Calculated properties

formula & space group & case & method & remark & result \\
\hline
amorphous phase of In-Ga-Zn-O with 4:1:1 cation stoichiometry & - & O atom (bonded to 1 In, 1 Ga and 1 Zn; to 2 In, 1 Ga and 1 Zn without the defect; 2.54 Å from the defect) at an O vacancy with one H 4.0 Å away (charge -1; as H on metal; the missing O was bonded to 4 In; the metals nearest to the vacant site are In at 1.7 Å, In at 1.9 Å, In at 2.0 Å, Zn at 3.7 Å and Ga at 3.8 Å) & DFT (r2SCAN) & not checked against measurements; a learned potential made the glass; metals trap two of the electrons, and in HSE06 such forms are almost never as stable as charge +1; without the cell's charged background, about 0.2 eV higher per unit of positive charge; with the core hole its sign may differ & O 1s binding energy shift in the initial-state approximation, relative to the O mean in the pristine film -0.15 eV; defect-induced initial-state shift in the O 1s binding energy of the same atom -0.14 eV \\
α-cristobalite SiO2(101) with 4.9 single silanols per nm² & - & band of the C-C stretch of CH bonded to two C and Hf (the higher in wavenumber of 2 such; 2 modes per cell) at the reacting site before the step O-Hf(C5H5)(OH)2* + H2O → O-Hf(OH)3* + CpH (earlier: HfCp(NMe2)3 binds at O-H and loses NMe2 as HNMe2, then H2O replaces the grafted group's NMe2 with OH, releasing HNMe2 (twice)), 1.6 nm² cell & r2SCAN+rVV10 & - & mean bond distance of the stretching bonds 1.417 Å; bond-parallel Cartesian force constant k∥ between the two bonded atoms 28.8 eV/Å² \\
clean (111) surface of platinum & - & O atom (bonded to C, and to Pt of the surface; accepting an H bond from O) of intact adsorbed acetylacetone (enol), coverage 0.94 × 10¹⁴ cm⁻² & PBEsol ΔSCF on r2SCAN+rVV10 geometries & its lab check passed, but had no case like this & O 1s core-level binding energy (CLBE, Fermi-level reference, aligned to one measured peak) 530.42 eV \\
reaction Ir(MeCp)(chd)* → Ir(MeCp)* + chd* on Ir(111) precovered with 5.6 CO per nm² & - & 1.61 nm² cell, chd: 1,3-cyclohexadiene & harmonic transition-state theory on r2SCAN+rVV10//rev-vdW-DF2 & the same calculation in rev-vdW-DF2 missed its lab check on clean surfaces' barriers; any barrier to entering the layer is left out; DFT didn't follow the whole path; may be too fast, as any rise to the separated fragments isn't counted & log10 of the reactive uptake coefficient at 300 °C, excluding site blocking by the layer -0.8 \\
solid Ru(C9H15N2Si)2(cod) (C9H15N2Si has SMILES Cc1cc[n-]c(=N[Si](C)(C)C)c1) & - & molecular crystal, space group C2/c, Z = 4 in the primitive cell & r2SCAN-D4//rev-vdW-DF2 & the same calculation in rev-vdW-DF2 missed its lab check on differences between like compounds & vibrationless sublimation energy Δ_subE at 0 K 148.5 kJ mol⁻¹; latent heat of sublimation at 298 K, estimated by subtracting 2RT from the static energy 143.6 kJ mol⁻¹; D4 vdW part of the vibrationless sublimation energy 110.8 kJ mol⁻¹ \\
indium zinc oxide (amorphous, 1 In per 3 Zn) & - & O atom (bonded to 1 In and 3 Zn at 1.86 to 2.20 Å), defect-free, melt-quenched sample 7 & HSE06 on r2SCAN geometries & such values missed their lab check; a learned potential made the glass & ¹⁷O NMR quadrupolar coupling parameter C_Q 3.97 MHz \\
sapphire (Al2O3) & - & Mo in an interstitial position (Mo_i), total magnetic moment 2 μB for q = +2 and 1 μB for q = +1 & hybrid DFT (HSE06) & such energies were too low in their lab check & vertical emission energy for recombination of a conduction band electron with the defect in charge state +2 1.91 eV; vertical defect-to-conduction-band transition energy, initial charge +1 4.14 eV; photon energy of vertical emission on hole capture at charge +1, if radiative 3.97 eV; E_abs for hole photoemission to the valence band from q = +2 (vertical) 6.21 eV \\
wurtzite GaN & P63mc & Ru on Ga's site, charge -1, spin 2, about Cs symmetry, nucleus: Ga with 4 N at 1.91 to 1.96 Å, 3.22 Å from the atom with the most spin, mean of 4 alike & r2SCAN on HSE06 geometries & the ground state is unsure & ⁶⁹Ga quadrupole coupling constant -10.4 MHz; site spin magnetisation (Voronoi-cell integration) 0.017 electrons \\
Nb & Im-3m, No. 229 & Ag_Nb at the (112) CTB, after in-plane rigid-body translation from the ideal configuration & PBEsol on r2SCAN geometries & not checked against measurements; the reference site may not be converged & segregation energy at the site closest to the fault plane (negative = bound) -0.060 eV \\
MFM capacitor at 0 V (ferroelectric: Pca21 Hf0.5Zr0.5O2 (111), both electrodes: Ir (111)) & - & fcc iridium strained onto a cation-ordered film of 10 cation planes, sharp-interface monodomain model, polarization relative to the cubic CaF₂-type structure, first plane at the tail of the polarization vector & r2SCAN+rVV10 & not checked against measurements & PDOS of cation plane 1 at the Fermi level 0.053 per eV per cation; PDOS of cation plane 2 at the Fermi level 0.0031 per eV per cation; PDOS of cation plane 3 at the Fermi level 0.00017 per eV per cation; PDOS of cation plane 4 at the Fermi level 1e-05 per eV per cation; PDOS of cation plane 5 at the Fermi level 5.8e-07 per eV per cation; PDOS of cation plane 6 at the Fermi level 5.5e-07 per eV per cation \\
H_i in a-In-Mg-Zn-O (In:Mg:Zn = 3:1:2) & - & - & hybrid DFT (HSE06) & a learned potential made the glass; not checked against measurements; the RPA puts such levels lower in energy & std. dev. among sites of the +1/-1 transition energy level (only hydride sites kept for q = -1) 0.25 eV \\
gallium zinc oxide (amorphous, 2 Ga per 1 Zn) & - & O atom (bonded to 3 Ga; 3.22 Å from the defect) at an O vacancy (charge 0; the missing O was bonded to 2 Ga and 2 Zn; nearest metals Zn at 1.6 Å, Zn at 1.6 Å, Ga at 1.9 Å, Ga at 2.5 Å and Ga at 3.5 Å) & DFT (r2SCAN) & such values missed their lab check; a learned potential made the glass & ¹⁷O NMR quadrupolar coupling parameter C_Q 4.97 MHz; EFG asymmetry parameter η 0.44 \\
first transition state for breaking the Si-C bond of Si(OH)3-CH3 (SiCOH low-k cluster model) with HF in aqueous solution & - & 2 further explicit waters, etchant at 1 mol/L, associative path; at this point: Si-F forms and 2 H transfers & ωB97M-V/SMD//B3LYP-D4 & - & Si(central)–C(leaving) Wiberg index 0.76; central Si atomic charge (IAO) 1.82 e; charge of the departing C atom in the intrinsic atomic orbital basis -0.93 e; Wiberg bond order of the Si–F bond being formed 0.35 \\
zinc blende ZnS & F-43m, No. 216 & W-on-Zn substitution (W_Zn) & hybrid DFT (HSE06) & - & photoluminescence linewidth at 300 K for recombination of a conduction-band electron with the defect in charge state +2 0.30 eV \\
GaSb & F-43m, No. 216 & C substituting for Sb at the Sb core of a 30° Shockley partial, Burgers vector 1/6⟨112⟩, line along ⟨110⟩, glide plane (111), core structure: glide set, with its core atoms paired along the line, one defect per 17.3 Å of line & HSE06 on r2SCAN geometries & the same calculation in r2SCAN missed its lab check in Si; includes the potential of a charged line, which depends on the cell; an electronic state is unsure & Eb to the dislocation (q = -1, Eb > 0 attractive) 0.64 eV \\
aqueous YCl2(H2O)-OY(OH)2(H2O) + F⁻ reaction (Y–O cleavage, Y2O3 cluster model) & - & extra explicit waters: 3, etchant: 1 M, path: new group binds to the metal first & PBE0-D3(BJ)/SMD//B3LYP-D4 & this method missed its lab check; the change with temperature is unreliable; the metal has fewer neighbors than in many solids, so may react far more easily than its film; the metal may hold too few waters; ωB97M-V's barriers on metals are below measured ones; forms with a further bridge, which can be much lower, were left out & log10 k (Eyring, per bond, k in s⁻¹, 80 °C, 1 M etchant) 5.6 \\
gaseous TiCl4(PH3) & - & name: tetrachloro(phosphine)titanium & B2GP-PLYP-D3(BJ)//ωB97X-D3(BJ) & not checked against measurements & AEA (anion consists of loosely bound fragments) 2.52 eV; VDE (anion optimizes to a loose complex of fragments) 3.10 eV \\
monoclinic HfO2 & P2_1/c, No. 14 & N in an interstitial position neighboring a Nb-on-Hf substitution (N_i–Nb_Hf), net charge 0, at the O lattice position having 3 Hf atoms 2.04 to 2.14 Å away & DFT (r2SCAN) & - & Bader partial charge q on one oxygen atom lying 1.0 Å from the defect center -0.80 e; Bader charge of one O atom 2.2 Å from the defect center (lower value of the 2 types at that distance) -1.33 e; O QTAIM charge (single atom, 2.2 Å from the defect centre, higher-valued of 2 site types there) -1.23 e; Bader partial charge q on one hafnium atom lying 2.5 Å from the defect center 2.62 e; Bader partial charge q on one oxygen atom lying 2.6 Å from the defect center -1.26 e; Bader partial charge q on one oxygen atom lying 2.7 Å from the defect center -1.32 e \\
Na substituted at the Nb position in non-crystalline Ni60Nb40 & - & arithmetic mean over sites & PBEsol on r2SCAN geometries & not checked against measurements; a learned potential made the glass; only 2 sites gave a value & formation energy of the substitutional atom, bulk Na and Nb references 2.31 eV \\
amorphous In-Ga-Zn oxide (In:Ga:Zn = 1:2:1) & - & O atom (bonded to 3 Ga; 3.50 Å from the defect) at interstitial H (charge +1; as a hydroxyl; nearest metals Ga at 2.4 Å, Ga at 2.8 Å, Ga at 2.8 Å, Zn at 2.8 Å and Ga at 2.9 Å) & HSE06 on r2SCAN geometries & such values missed their lab check; a learned potential made the glass; includes a lasting rearrangement of the glass & ¹⁷O NMR quadrupolar coupling parameter C_Q 4.87 MHz \\
gaseous C6F5 & - & name: pentafluorophenyl radical & binary-encounter-Bethe (BEB) theory on G0W0 levels//ωB97X-D3(BJ) & not checked against measurements & total ionization cross section at an incident electron energy of 100 eV 15.3 Å²; total ionization cross section at an incident electron energy of 200 eV 13.5 Å²; total ionization cross section at an incident electron energy of 500 eV 8.71 Å²; total ionization cross section at an incident electron energy of 1000 eV 5.49 Å² \\
indium gallium oxide (amorphous, 1 In per 2 Ga) & - & O atom (bonded to 1 In and 2 Ga; 2.83 Å from the defect) at interstitial H (charge +1; as a hydroxyl; nearest metals Ga at 2.4 Å, In at 2.6 Å, In at 2.7 Å, In at 2.9 Å and Ga at 3.1 Å) & LAK on r2SCAN geometries & such values missed their lab check; a learned potential made the glass; the sign means little, as η is near 1 & ¹⁷O NMR quadrupolar coupling parameter C_Q -4.23 MHz \\
MgZnO2 (Pmc2₁) with 12.5% Al substitution for Mg (2.6×10²¹ cm⁻³) & - & ordered alloy supercell, periodic charge-neutral doping, pristine r2SCAN lattice constants & DFT (r2SCAN) & not checked against measurements & Δ(EF − E_CBM) on switching on spin-orbit coupling for the pristine host in the rigid-band approximation (RBA) at the same n-type carrier density -0.001 eV \\
Zr–O bond cleavage in Zr(OH)F2-OZr(OH)3 (a cluster model of ZrO2) by H2O2 in aqueous solution with the reagent's O–O bond left intact & - & extra explicit waters: 3, etchant: 1 M, path: new group binds to the metal first & PBE0-D3(BJ)/SMD//B3LYP-D4 & this method missed its lab check; in ωB97M-V/SMD it lies below a neighboring minimum, so is no barrier from that side; includes the metal's uptake of water; the metal may hold too few waters; forms with a further bridge, which can be much lower, were left out & free energy of the hydrogen-transfer transition state TS2 with respect to the isolated reactants at 25 °C -69.8 kJ mol⁻¹ \\